compound; space group; method; mean atomic volume [Å³ per atom]
FeCo2AlC; P4/mmm; MACE-MPA-0 (machine-learned potential); 10